{"formula": "TiAlLaO5", "sg": "C2/c", "case": "under biaxial strain of +1.5% in the (001) plane", "xc": "HSE06", "calculated bandgap [eV]": 5.27}
{"formula": "Cr2AsTe6", "sg": "P-31m", "case": "with the lattice vectors of Cr2SbTe6", "xc": "PBEsol+DMFT", "maximum long-time d-shell magnetic moment in the paramagnetic phase [Bohr magnetons]": 3.078, "largest equal-time local magnetic moment of any d shell [Bohr magnetons]": 3.358}
{"formula": "LiVOsSn", "sg": "F-43m", "xc": "r2SCANh", "calculated minimum direct band gap [eV]": 1.504}
{"formula": "PdSc2Sb3", "sg": "P-4m2", "case": "under biaxial strain of +0.75% in the (001) plane", "xc": "SevenNet-l3i5 (machine-learned potential)", "remark": "doubtful: it relaxed to a cell whose proportions differ from the given one's by over 8%", "average volume per atom [Å3/atom]": 22.7}
{"formula": "Co2TiGe", "sg": "Pm-3m", "xc": "PET-OMat-S (machine-learned potential)", "average volume per atom [Å3/atom]": 12.7}
{"formula": "Ti2WSi3C6", "sg": "P3m1", "xc": "PBEsol", "calculated bandgap [eV]": 0.00}
{"formula": "GaNi2Co", "sg": "P4/mmm", "case": "under biaxial strain of -2% in the (001) plane", "xc": "TM", "magnetization M [μ_B/atom]": 0.51}
{"formula": "gamma-brass In4Cu9", "case": "2.5 GPa", "xc": "PBEsol", "average volume per atom [Å3/atom]": 14.0}
{"formula": "Sn2Pd3Co5Sr4Ge6", "sg": "Fmm2", "xc": "PBEsol", "ΔHf [eV/atom]": -0.45}
{"formula": "HfWO5", "sg": "Cm", "xc": "GAM", "remark": "doubtful", "me* [m_e]": 0.81}
{"formula": "Pt5IrMo2", "sg": "Amm2", "case": "under biaxial strain of +1% in the (001) plane", "xc": "SOGGA", "calculated bandgap [eV]": 0.00}
{"formula": "SnHf2", "sg": "I4/mmm", "case": "under biaxial strain of +3% in the (001) plane", "xc": "HSE06", "calculated bandgap [eV]": 0.00}
{"formula": "Se2Br", "sg": "C2/m", "xc": "HSE06+D3(BJ)", "calculated bandgap [eV]": 1.11}
{"formula": "Tl6YLu", "sg": "P4/mmm", "xc": "PET-OMAD-S (machine-learned potential)", "frequency of the lowest Γ-point optical mode (negative values denote imaginary frequencies) [cm^-1]": 41.93}
{"formula": "CdPbSe2", "sg": "Pmmn", "xc": "LDA", "B0 [GPa]": 43}
{"formula": "FeMnRb2C6N6", "sg": "Fm-3m", "case": "uniaxial strain ∥ [111]: +1%", "xc": "r2SCAN", "electronic density of states near the Fermi level (within about 0.4 eV) [states/eV per atom]": 0.257, "spin polarisation in the vicinity of the Fermi level [%]": -99.98, "max. atomic spin moment ms [Bohr magnetons]": 1.006, "energy difference ΔE with respect to the unstrained lattice [meV atom⁻¹]": 0.051, "axial stress under uniaxial loading (tensile positive) [GPa]": 0.124}
{"formula": "Au2KP", "sg": "I-42d", "xc": "MACE-MPA-0 (machine-learned potential)", "remark": "doubtful", "frequency of the lowest Γ-point optical mode (negative values denote imaginary frequencies) [cm^-1]": 20.66}
{"formula": "ScSb3Se4Te2", "sg": "Cm", "case": "-3% strain along the [010] axis, no transverse cell relaxation", "xc": "revPBE0", "calculated bandgap [eV]": 1.43}
{"formula": "SnNiAu2", "sg": "R3m", "xc": "HSE06", "average volume per atom [Å3/atom]": 18.3}
{"formula": "Sn2NbS6", "case": "sheet", "xc": "r2SCAN", "calculated bandgap [eV]": 0.00}
{"formula": "Hg4MgS3Se2", "sg": "R3m", "xc": "PBEsol", "elastic constant C44 [GPa]": 13.42, "Poisson's ratio (Hill)": 0.373, "longitudinal acoustic velocity (polycrystalline average) [km/s]": 3.316, "shear sound speed (polycrystalline) [km/s]": 1.491, "Debye temperature (elastic) [K]": 168.8}
{"formula": "AuRbCs4O2Se", "sg": "P4/mmm", "xc": "PBEsol", "calculated minimum direct band gap [eV]": 1.287}
{"formula": "Cu3SrO4", "sg": "Cmmm", "xc": "PBEsol", "remark": "without LO-TO splitting", "highest Γ-point phonon frequency [cm^-1]": 553}
{"formula": "CuVTe2", "sg": "P2_1/m", "case": "AFM ↑↑↓↓", "xc": "r2SCAN", "electronic density of states near the Fermi level (within about 0.4 eV) [states/eV per atom]": 0.408, "max. atomic spin moment ms [Bohr magnetons]": 2.002, "energy with respect to the calculation started from parallel spins [meV per V atom]": 77.99}